Calculated properties

When W on Hf's site in monoclinic HfO2 [P21/c] (charge +1, spin 1/2, about C1 symmetry, nucleus: Hf with 7 O at 2.04 to 2.23 Å, 3.42 Å from the atom with the most spin) is calculated with DD-PBE0 on HSE06 geometries (remark: hardly checked against measurements for such a metal; the isotropic part lacks core polarization), the isotropic hyperfine coupling constant of ¹⁷⁷Hf is 26.8 MHz and the axial part (A∥ − A_iso)/2 of the ¹⁷⁷Hf hyperfine tensor is 1.03 MHz.